Compound  Space group  System  Theory  Remark  Result
skippenite (Bi2Se2Te)  -  nanosheet, 3 monolayers  r2SCAN+D3(BJ)  -  mean distance to the nearest neighbour 2.940 Å; height between the outermost atoms 27.16 Å; mean spacing of the layers 9.954 Å
InGaAl2P3As  Cm, monoclinic  -  PET-OMat-S (machine-learned potential)  -  volume 23 Å³/atom
TaGeSi(001) slab  C2, monoclinic  6.7 Å thick layer  PBEsol  -  surface energy 2.3 J/m2
HfZr4C2N3  Cm, monoclinic  phosphorus substitutional on carbon (next to 2 Hf and 4 Zr), 1 in every 6 substituted  PBE  -  lattice constant a 10.96 Å; lattice constant b 3.309 Å; lattice constant c 8.103 Å; mean distance from the doped site to its 6 nearest neighbours 2.473 Å; change in volume per atom 2.877 %
B2 AlRh  Pm-3m, cubic  neutral aluminum monovacancy, 32-atom supercell  PBEsol  -  density of states within about 0.4 eV of the Fermi level 0.187 states/eV per atom
BeZnO2  P3m1, trigonal  lithium substitutional on zinc, 1 in every 9 substituted  PBEsol  -  calculated widest gap near the Fermi level 2.401 eV; calculated gap between filled and empty levels 0.000 eV
LiAg2  P-3m1, trigonal  neutral silver monovacancy, 27-atom supercell  PBE  doubtful  density of states within about 0.4 eV of the Fermi level 0.300 states/eV per atom
CdHgSTe(11-20) slab  P3m1, trigonal  4.4 Å thick layer  RPBE  doubtful: it includes the strain energy of another functional's geometry  surface energy 0.0 J/m2
PtNiSi2(100) slab  Pmn21, orthorhombic  7.0 Å thick layer  PBE  -  work function 4.8 eV
Zr2S3Te  -  nanosheet  PBEsol  doubtful  work function 5.1 eV
Ga2AlAsSb2(11-20) slab  P3m1, trigonal  8.5 Å thick layer  PBEsol  -  ionization energy 4.8 eV
RbK2AuO  P4/mmm, tetragonal  -  PW91  -  volume 32 Å³/atom
InGa2AsSb2  P3m1, trigonal  neutral antimony monovacancy (next to 4 Ga), 24-atom simulation cell, with respect to the elemental phases  PBEsol  doubtful  formation energy 2.6 eV
calcium selenite (CaSeO3)  Pnma, orthorhombic  (110)-oriented surface, 7.8 Å thick layer  HSE06@PBE  -  calculated smallest direct gap 5.675 eV
Zn5S2Se2Te  I-4m2, tetragonal  -  Stillinger-Weber (force field)  -  shear modulus (Hill average) 30.49 GPa; Young's modulus (Hill average) 81.64 GPa; elastic constant C11 143.5 GPa; elastic constant C12 55.37 GPa; elastic constant C13 65.07 GPa; elastic constant C33 106.4 GPa
manganese bismuthide (MnBi)  P63/mmc, hexagonal  (10-10)-oriented surface, 7.5 Å thick layer  WC  -  work function 4.4 eV
MgCd3SSe3  R3m, rhombohedral  -  PBEsol  -  volume 27 Å³/atom
Mg3ZnO4  P-6m2, hexagonal  -  PBE  -  calculated widest gap near the Fermi level 2.326 eV; calculated gap between filled and empty levels 2.326 eV
AlGaN2  P3m1  (11-20) surface, 6.3 Å film  PBE  -  calculated smallest direct gap 2.141 eV
CdGeI6  P312, trigonal  nanosheet, 2 monolayers  PBE+D3  -  ionization energy 6.0 eV
GeBi2Se2Te2  R3m  sheet, 1 layer  rev-vdW-DF2  -  ionization energy 5.2 eV
InGa2Sb3  P3m1, trigonal  tellurium substitutional on antimony (next to 3 Ga and 1 In), 1 in every 12 substituted  PBE  doubtful  substitution energy -0.1 eV
Mg2CdZnO4  Pm  neutral O vacancy (next to 1 Cd, 1 Mg and 2 Zn), under +0.8% of biaxial strain in the (001) plane (on the ordered crystal's own axes), 32-atom cell  PBE0@PBE  -  calculated widest gap near the Fermi level 3.198 eV; calculated gap between filled and empty levels 3.198 eV
AgPt3Au2(100) slab  C2, monoclinic  7.0 Å thick layer  MACE-MPA-0 (machine-learned potential)  -  surface energy 1.0 J/m2